Computed values

With harmonic transition-state theory on r2SCAN+rVV10//rev-vdW-DF2, we obtain for the reaction SiCl2I2* → SiCl2I* + I* on Si-terminated C49-TiSi2(021) (axes a < c < b) (remark: the same calculation in rev-vdW-DF2 missed its lab check on barriers; the surface itself rearranges; a bond is so stretched that an adsorbate may be little more than its pieces) a log10 of the site-normalized backward rate constant in s⁻¹ at unit coverages, 300 °C of -2.4.
Calculations on the N–O complex (N_i–O_i) in 4H-silicon carbide (4H polytype, charge 0, spin 1/2, about Cs symmetry, nucleus: Si with 1 N at 1.72 Å and 3 C at 1.84 to 1.88 Å, 1.72 Å from the atom with the most spin) with PBEsol on HSE06 geometries (remark: this charge is never the stable one) yield a Voronoi spin population of the atom of 0.003 electrons.
Calculations on Si-site Mn (Mn_Si) in alpha-silicon nitride (6c Wyckoff site, 4 N neighbors at an average of 1.74 Å, chemical potentials referenced to the elemental phases (Δμi = 0)) with r2SCAN with HSE06 band edges (remark: not checked against measurements) yield a formation energy (EF = Eg/2) of 2.87 eV and a most stable charge state with the Fermi level at midgap of -1 e.
Calculations on Ta(N(CH3)2)5(NH2) adsorbed on N-terminated ε-TaN(10-11) with rev-vdW-DF2 (remark: some starts fell apart, so it may be short-lived) yield a d(C–H) in the adsorbate of 1.15 Å.
With rev-vdW-DF2, we obtain for the H penetration TS at TaSi2(10-12) (Si-terminated) (between the most favorable site in the first 2.15 Å below the surface and the most favorable one 2.15–4.3 Å down, 1.0 H atoms/nm²) a wavenumber ν̃ of the lower of two localised H modes across the path in a static lattice of 460 cm^-1 and an upper transverse-mode frequency of hydrogen in the rigid-lattice approximation of 2143 cm^-1.
Calculations on F in-diffusion at Si-terminated Mo3Si(110) (F areal density 1.5 nm⁻², from the energetically preferred site in the top 2.15 Å to that 2.15–4.3 Å below the surface) with rev-vdW-DF2 (remark: not checked against measurements) yield an overall energy barrier without zero-point correction of 0.54 eV, a ZPE correction to the activation energy of 0 eV and a pre-exp. factor (300 °C) of 3.6e+12 s⁻¹.
Calculations on an O atom (bonded to 1 Ga and 2 Zn; 3.17 Å from the defect) at an O vacancy holding one H (charge -1; as H on metal; the missing O was bonded to 1 In, 1 Ga and 1 Zn; nearest metals In at 1.6 Å, Ga at 1.7 Å, Zn at 2.5 Å, Zn at 2.7 Å and Ga at 3.7 Å) in InGaZnO4 with an amorphous structure with r2SCAN (remark: not checked against measurements; a learned potential made the glass; metals trap two of the electrons, and in HSE06 such forms are almost never as stable as charge +1; without the cell's charged background, about 0.2 eV higher per unit of positive charge; with the core hole its sign may differ) yield an initial-state ΔBE(O 1s) vs. the O mean in the defect-free film of -0.35 eV and an initial-state chemical shift of the O 1s XPS binding energy from the same atom's defect-free value of 0.10 eV.
Calculations on the Au–N complex (Au_Si–N_Si) in diamond cubic silicon (space group No. 227) (charge -1, spin 1/2, about Cs symmetry, nucleus: Si with 3 Si at 2.31 to 2.35 Å and 1 Au at 2.38 Å, 2.38 Å from the atom with the most spin, mean of 2 alike) with DD-PBE0 on HSE06 geometries yield a Voronoi spin population of the atom of 0.171 electrons.
Calculations on the second transition state in the aqueous cleavage of the Si-Si bond of SiH(SiH3)F-SiH3 (a cluster model of silicon) by water (3 further explicit waters, in pure water, associative path; at this point: Si-Si breaks and 2 H transfers) with B3LYP-D4/C-PCM yield a length of the Si–Si bond to the leaving group of 3.409 Å and an imaginary frequency magnitude of 292 cm^-1.
With DD-PBE0, we obtain for one N atom replacing one O atom in amorphous In-Zn oxide (In:Zn atomic ratio 5:1) (3-fold O site, pre-defect bonds to In of 2.09/2.10/2.16 Å) (remark: a learned potential made the glass; not checked against measurements, and a related check on crystals missed; a single hole may be bound too weakly; one site in one model; may include the glass's own relaxation) a (+1/0) defect level below the bottom of the conduction band of -0.07 eV, a (0/-1) defect level below the bottom of the conduction band of 0.97 eV, a (+1/0) defect level above the top of the valence band of 2.61 eV and a (0/-1) defect level above the top of the valence band of 1.57 eV.
With B2GP-PLYP-D3(BJ)//ωB97X-D3(BJ), we obtain for gaseous ReOCl3 (name: trichlorooxorhenium) (remark: the singlet is spin-contaminated, so the true gap is probably about twice this) a ΔE(triplet → singlet) excluding zero-point energy of 0.25 eV.
With PBEsol, we obtain for the Σ13 (0001) twist grain boundary in hcp Ru (remark: not checked against measurements) a work of separation of 4.86 J/m2.
With ωB97M-V//ωB97X-D3(BJ), we obtain for the product complex of the gas-phase protolysis Rh(EtCp)(CO)2 + HI → RhI(CO)2 + EtCpH (singlet; EtCpH: 1-ethylcyclopentadiene) (remark: not checked against measurements) a H(298 K) − ΣH(free reactants, 298 K) of -53.5 kJ/mol.
Calculations on a Zn atom (bonded to 4 O; 3.65 Å from the defect) at an O vacancy holding one H (charge +1; as H on metal; the missing O was bonded to 2 In, 1 Ga and 1 Zn; nearest metals In at 2.1 Å, In at 2.3 Å, Ga at 2.3 Å, Zn at 3.0 Å and Zn at 3.4 Å) in amorphous In-Ga-Zn oxide (In:Ga:Zn = 2:1:3) with r2SCAN (remark: not checked against measurements; a learned potential made the glass; without the cell's charged background, about 0.2 eV higher per unit of positive charge; with the core hole its sign may differ) yield an initial-state ΔBE(Zn 1s) vs. the Zn mean in the defect-free film of 0.33 eV and an initial-state chemical shift of the Zn 1s XPS binding energy from the same atom's defect-free value of 0.10 eV.
With r2SCAN+rVV10 with HSE06 band edges, we obtain for Se-site I (I_Se) in 2H-tungsten diselenide (using elemental reference phases for the atomic chemical potentials) (remark: not checked against measurements) a formation energy (EF = Eg/2) of 2.04 eV and a most stable charge state with the Fermi level at midgap of 1 e.
Calculations on a short-circuited TiN(111)/Hf0.5Zr0.5O2(001)/TiN(111) capacitor with a polar Pca2_1 film and Ti-terminated electrodes (10 cation planes thick, ordered alloy, rock-salt TiN strained to fit the film, abrupt single-domain model, polarization counted from cubic fluorite, at the interface that the polarization points away from) with r2SCAN+rVV10 (remark: not checked against measurements; the film became distorted at an interface) yield a density of atomic contacts across the interface between film-side Hf and electrode-side Ti of 13.9 per nm², a smallest interatomic separation between film-side Hf and electrode-side Ti of 2.93 Å and a mean interfacial bond length between film Hf and electrode Ti of 3.46 Å.
Calculations on the gas-phase reaction Ir(allyl)(C2H4)2 + NH3 → Ir(NH2)(C2H4)2 + propene with ωB97M(2)//PBE0-D3(BJ) (remark: not checked against measurements) yield a molar enthalpy of reaction, Δ_rH_m, at 298 K of 122.8 kJ/mol.
With r2SCAN-D4//rev-vdW-DF2, we obtain for solid C2H4Cl6Si2 (SMILES Cl[Si](Cl)(Cl)CC[Si](Cl)(Cl)Cl) (molecular solid, space group: P21/c, formula units per primitive cell: 2) (remark: the same calculation in rev-vdW-DF2 missed its lab check on differences between like compounds; melting and decomposition are ignored) a decimal logarithm of the saturated vapour pressure in Pa at 0 °C of 1.6, a decimal logarithm of the saturated vapour pressure in Pa at 25 °C of 2.8, a decimal logarithm of the saturated vapour pressure in Pa at 50 °C of 3.8, a decimal logarithm of the saturated vapour pressure in Pa at 100 °C of 5.4 and a sublimation temperature T_sub at a vapour pressure of 1 mmHg of 283 K.
Calculations on the GeH(GeH3)2-H + H2O2 reaction (Ge–H oxidation, aqueous, Ge cluster model) (2 additional explicit water molecules, 1 M etchant, single-step oxidation) with ωB97M-V/SMD//B3LYP-D4 (remark: this method missed its lab check) yield a relative electronic energy of the pre-reactive complex (separated reactants set to zero) of -24.8 kJ/mol and an electronic energy of the product complex relative to the isolated reactants of -397.0 kJ/mol.
Calculations on CH3OH(ads) on Rh(211) with r2SCAN+rVV10//rev-vdW-DF2 (remark: the same calculation in rev-vdW-DF2 missed its lab check on binding energies; the slab's lower magnetic state isn't used) yield a ΔG_ads (harmonic approximation, 200 °C, 10 Pa) of 0.18 eV, a ΔG_ads (harmonic approximation, 300 °C, 10 Pa) of 0.41 eV and a ΔG_ads (harmonic approximation, 400 °C, 10 Pa) of 0.63 eV.
With rev-vdW-DF2, we obtain for atomic hydrogen adsorbed on iridium (111) with oxygen preadsorbed at 5.8 atoms/nm² (periodic surface cell of 1.03 square nanometres) (remark: this method missed its lab check on clean surfaces) a reaction energy of formation from gaseous H2 of -0.50 eV and a change in adsorption energy relative to the clean surface (positive = weaker binding) of 0.00 eV.
With scalar-relativistic MP2, we obtain for the isolated neutral N–Si diatomic system (lowest-energy electronic solution found, head-on encounter, energy as ECM) (remark: not checked against measurements; the basis may hold a barely bound electron too tightly) a turning-point distance for a collision energy of 3000 eV of 0.1747 Å.
With HSE06 on r2SCAN+rVV10 geometries, we obtain for beryllium-doped ZrO2 in the polar Pca2_1 phase, Be on 3.12% of cation sites with compensating V_O on 1.56% of O sites ((111) film, εxx = εyy = -2%, single SQS cell (Zr31BeO63)) (remark: not checked against measurements) a theoretical band gap Eg (counting any defect levels) of 5.08 eV.
With ωB97M-V//r2SCAN+rVV10 with a CCSD(T) cluster correction, we obtain for the reaction O-SiH3* + N2O → O-SiH2(OH)* + N2 (oxidant's insertion; following O-H* + SiH3(NiPr2) → O-SiH3* + HNiPr2; the grafted Si is bonded to one O of the surface) on alpha-cristobalite SiO2 (101) surface, single silanol coverage 4.9 /nm² (1.63 nm² simulation cell) (remark: not checked against measurements) a pre-reaction adsorption energy, negative when bound of -0.30 eV, a reaction energy ΔE, separated reactants → separated products of -4.66 eV, an E(adsorbed products) − E(separated reactants), before desorption of -4.84 eV and an E_des of the gaseous product of 0.17 eV.